compound & symmetry & system & theory & remark & formation energy referenced to interstitial N beside a vacancy on the 1an Al site [eV] \\
\hline
Al₃Pt₂ & P3̄m1, trigonal & N at a vacancy of Pt near Pt on Al's site, replacing one 1a Al atom & DFT-PBEsol & not checked against measurements & -0.34 \\